First-principles data

Task: estimate the LAK on r2SCAN geometries result for an O atom (bonded to 4 In at 2.21 to 2.28 Å) in InGaZnO4 (amorphous, quench rate = 3 K/ps) (pristine structure from quench run 7) (remark: such values missed their lab check; a learned potential made the glass).
Answer: ¹⁷O QCC (C_Q) 2.46 MHz